Calculated properties

Task: estimate the transition-state theory with Eckart tunneling on ωB97M-V//ωB97X-D3(BJ) result for the gas-phase ligand exchange Ru(CH3)Cp(CO)2 + AlH3 → RuH(CH3)(CO)2 + AlH2Cp (remark: not checked against measurements; in ωB97M-V at 300 °C it's limited by the products' separation, so only an upper bound).
Answer: log10 of the reaction probability per collision (100 °C, high-pressure limit) -17.3, log10 of the reaction probability per collision (200 °C, high-pressure limit) -13.0, log10 of the reaction probability per collision (300 °C, high-pressure limit) -10.2 and log10 of the reaction probability per collision (400 °C, high-pressure limit) -8.5

Q: What does transition-state theory on optB88-vdW//r2SCAN+rVV10 give for MoO2Cl2 adsorbed on a full inhibitor layer of acetic acid (bound by AcOH → C2H3O2* + ½ H2; 5.6 per nm²) on TiN (100), bare (1.78 nm² cell, gas at 10 Pa) (remark: not checked against measurements; the adsorbed precursor is ionized, so this holds only at about one per cell; with estimated vibrations)?
A: The log10 of the equilibrium fractional coverage by the intact molecule, ignoring reactions (400 °C) is -7.4.

Q: What does DD-r2SCAN give for S_Si-C_i in Si (net spin 1 μB at charge +1 and 0 μB at charge 0) (remark: the same atoms are lower as another defect; such values missed their lab check)?
A: The relaxation energy (charge +1, from the geometry of charge 0) is 0.10 eV, the Huang Rhys factor (charge +1, from the geometry of charge 0) is 3.3, the effective phonon energy (charge +1, along the +1/0 configuration coordinate) is 31 meV, the relaxation energy (charge 0, from the geometry of charge +1) is 0.11 eV, the Huang Rhys factor (charge 0, from the geometry of charge +1) is 3.4 and the effective phonon energy (charge 0, along the +1/0 configuration coordinate) is 33 meV.

Q: What does HISS give for interstitial H near the Al2O3/GaN(0001) interface (3.7 Å into the amorphous Al2O3 from interface 1, the Ga face, (0001), of GaN against Al2O3, bonded to 1 O at charge +1, bonded to 2 Al at charge -1) (remark: one site in one model; one charge is only metastable; its depth differs with its charge; the same calculation in HSE06 missed its lab check)?
A: The transition level above valence band of GaN (+1/0) is 5.12 eV.

Task: estimate the r2SCAN+rVV10//rev-vdW-DF2 result for the reaction CoCl* → Co* + Cl* on Co/Si-terminated CoSi(100) precovered with 15.4 Si per nm² (1.17 nm² cell) (remark: this method puts whole depositions too far uphill; the surface itself rearranges; the layer rearranges into a higher form than its reference, and a lower one may exist; the slab's lower magnetic state isn't used).
Answer: reaction energy (each species adsorbed separately) -1.28 eV

Task: estimate the ωB97M-V//PBE0-D3(BJ) result for the gas-phase reaction TaF5 + NH3 → TaF4(NH2) + HF (remark: not checked against measurements).
Answer: reaction enthalpy at 298 K 52.9 kJ/mol, Gibbs energy of reaction at 298 K and 1 bar 53 kJ/mol, Gibbs energy of reaction at 500 K and 1 bar 52 kJ/mol and Gibbs energy of reaction at 700 K and 1 bar 51 kJ/mol

Q: What does CCSD(T)//ωB97X-D3(BJ) give for gaseous SbEt3 (name: triethylantimony) (remark: not checked against measurements)?
A: The vertical ionization energy is 8.06 eV and the adiabatic ionization energy is 7.61 eV.

Task: estimate the r2SCAN+rVV10 result for wurtzite AlN with Lu on 16.7% of the cation sites ((0001) film at -1% biaxial strain, one quasi-random Al40Lu8N48 cell) (remark: not checked against measurements).
Answer: lattice constant a 3.175 Å and lattice constant c 5.088 Å

Task: estimate the harmonic transition-state theory on r2SCAN+rVV10//rev-vdW-DF2 result for the reaction Ni(iPr-amd)2* → Ni(CH3CH(CH3)NC(CH3)NC(CH3)CH3)(iPr-amd)* + H* on Al/Ni-terminated NiAl(110) precovered with 0.6 iPr-amd per nm² (1.64 nm² cell, iPr-amd: N,N'-diisopropylacetamidinate) (remark: the same calculation in rev-vdW-DF2 missed its lab check on clean surfaces' barriers; may be too fast, as any rise to the separated fragments isn't counted).
Answer: log10 of the forward rate constant in s⁻¹ (200 °C) 2.5, log10 of the forward rate constant in s⁻¹ (300 °C) 4.2, log10 of the forward rate constant in s⁻¹ (400 °C) 5.5 and log10 of the reaction probability per collision from the gas (300 °C, if the layer doesn't block it) -4.9

Q: What does HSE06 on r2SCAN geometries give for a Ga atom (bonded to 4 O; 3.81 Å from the defect) at interstitial H (charge -1; as H on metal; nearest metals Ga at 1.6 Å, Ga at 3.3 Å, Zn at 3.5 Å, Zn at 3.5 Å and Ga at 3.6 Å) in amorphous InGaZnO4 of low density (4.75 g/cm³) (remark: such values missed their lab check; a learned potential made the glass; usually not the lowest form at this charge; includes a lasting rearrangement of the glass)?
A: The quadrupole coupling C_Q of ⁷¹Ga is -18.0 MHz.

Q: What does r2SCAN+rVV10 give for the reaction SiH4(g) + H* → SiH3* + H2(g) (exchange with a surface group; the molecule's Si atom gives one of its own H atoms to the leaving group, and takes the surface's) at a surface In atom on H/InN(0001) (H on three top atoms in four, 1.30 nm² cell) (remark: not checked against measurements)?
A: The adsorption energy before reaction (negative if bound) is -0.50 eV, the reaction energy (from the separated reactants to the separated products) is -0.36 eV, the reaction energy (from the separated reactants to the adsorbed products, before desorption) is -0.54 eV and the desorption energy of the gaseous product is 0.18 eV.

Q: What does r2SCAN+rVV10 give for a C atom (bonded to O and S, and to Si of the surface) of intact adsorbed COS on bare (010) surface of NiSi (space group Pnma, b < a and b < c) (coverage 0.89 per nm²) (remark: the thin slab distorts; the surface is metastable, as it has a lower form)?
A: The bond length C-O is 1.31 Å, the bond length C-S is 1.75 Å, the bond length C-Si (to the surface) is 1.90 Å and the height above the adsorbate-free surface's top heavy atom is 1.3 Å.